1. Cu₂PdPt₈ [C2/m]: HISS calculated electronic band gap 0.00 eV
2. AlHf₂ [P6₃/mmc]: hybrid DFT (HSE06) calculated electronic band gap 0.00 eV
3. Cs₂Te₃ [Immm], (100) surface, 4.4 Å film: TASK calculated electronic band gap 1.64 eV
4. AlOs [Pm3̄m], (110) surface, 6.4 Å film: optB88-vdW calculated electronic band gap 0.00 eV [experimental value: bulk AlOs (Pm-3m): band gap = 0 eV (a metal, no gap)]
5. WTe₂ [P6̄m2], freestanding sheet, 1 layer: hybrid DFT (HSE06) calculated electronic band gap 1.46 eV [experimental value: WTe2 (1T', 6-layer polytype): band gap = 0.06 eV (quantum spin Hall monolayer on bilayer graphene/6H-SiC, scanning tunneling spectroscopy)]
6. V2WFe [Fm-3m]: r2SCAN+rVV10 calculated electronic band gap 0.00 eV
7. Co₂HfB₂ [I4/mmm], (100) surface, 5.1 Å film: mBEEF calculated electronic band gap 0.00 eV
8. AlPt₇Ge₂ [I4/mmm], (100) surface, 4.0 Å film: hybrid DFT (HSE06) calculated electronic band gap 0.00 eV
9. SnPbSSe [Cm], (010) surface, 6.3 Å film: hybrid DFT (HSE06) calculated electronic band gap 0.87 eV
10. Fe₃Ta₂La [P4/mmm], (101) surface, 11.6 Å film: hybrid DFT (HSE06) calculated electronic band gap 0.00 eV
11. CsI2Br [Pnma], (001) surface, 9.7 Å film: HSEsol calculated electronic band gap 2.90 eV
12. ordered Mg₀.₅Cd₀.₅Se [R3̄m], (112̄0) surface, 7.9 Å film: HSEsol calculated electronic band gap 1.36 eV